Computed values

Compound & Symmetry & Functional & Result \\
\hline
Ba$_2$MgAu$_3$Ga$_4$ & P$\bar{4}$m2, No. 115 & r2SCAN meta-GGA & average QTAIM atomic volume of Ba 26.1 Å³; average QTAIM atomic volume of Mg 8.2 Å³; average QTAIM atomic volume of Au 28.9 Å³; average QTAIM atomic volume of Ga 21.4 Å³ \\
AgMnTeO$_6$ & P$\bar{3}$1c, No. 163 & r2SCAN meta-GGA & average QTAIM atomic volume of Ag 15.2 Å³; average QTAIM atomic volume of Mn 6.6 Å³; average QTAIM atomic volume of Te 8.7 Å³; average QTAIM atomic volume of O 12.5 Å³ \\
Co2As2O7 & Cm & r2SCAN+U & average QTAIM atomic volume of Co 10.0 Å³; average QTAIM atomic volume of As 7.2 Å³; average QTAIM atomic volume of O 13.7 Å³ \\
Cs$_2$YNpO$_6$ & R$\bar{3}$m, No. 166 & r2SCAN meta-GGA & average QTAIM atomic volume of Cs 32.3 Å³; average QTAIM atomic volume of Y 13.1 Å³; average QTAIM atomic volume of Np 13.2 Å³; average QTAIM atomic volume of O 15.8 Å³ \\
Y$_3$As$_2$Se & P$\bar{3}$m1, No. 164 & r2SCAN meta-GGA & average QTAIM atomic volume of Y 15.8 Å³; average QTAIM atomic volume of As 33.3 Å³; average QTAIM atomic volume of Se 33.1 Å³ \\
Ta$_3$Mn$_2$Rh & P4/mmm, No. 123 & r2SCAN meta-GGA & average QTAIM atomic volume of Ta 14.4 Å³; average QTAIM atomic volume of Mn 13.5 Å³; average QTAIM atomic volume of Rh 18.2 Å³ \\
Mg2Pd3Zn2 & Cmmm & r2SCAN meta-GGA & average QTAIM atomic volume of Mg 5.5 Å³; average QTAIM atomic volume of Pd 22.8 Å³; average QTAIM atomic volume of Zn 14.6 Å³ \\
Ca$_2$PtP & Amm2, No. 38 & r2SCAN meta-GGA & average QTAIM atomic volume of Ca 14.6 Å³; average QTAIM atomic volume of Pt 33.7 Å³; average QTAIM atomic volume of P 28.8 Å³ \\
molybdenum sulfoselenide & P$\bar{3}$m1, No. 164 & r2SCAN+rVV10 & average QTAIM atomic volume of Mo 13.1 Å³; average QTAIM atomic volume of Se 23.4 Å³; average QTAIM atomic volume of S 21.6 Å³ \\
LiCeIBr4 & C2/m & r2SCAN+rVV10 & average QTAIM atomic volume of Li 4.1 Å³; average QTAIM atomic volume of Ce 19.4 Å³; average QTAIM atomic volume of I 46.8 Å³; average QTAIM atomic volume of Br 41.1 Å³ \\
Sc$_2$Ni$_2$Rh$_4$C & I4/mmm, No. 139 & r2SCAN meta-GGA & average QTAIM atomic volume of Sc 9.5 Å³; average QTAIM atomic volume of Ni 12.3 Å³; average QTAIM atomic volume of Rh 16.9 Å³; average QTAIM atomic volume of C 7.3 Å³ \\
Zr2AgIn5 & Pbam & r2SCAN meta-GGA & average QTAIM atomic volume of Zr 17.1 Å³; average QTAIM atomic volume of Ag 21.1 Å³; average QTAIM atomic volume of In 23.1 Å³ \\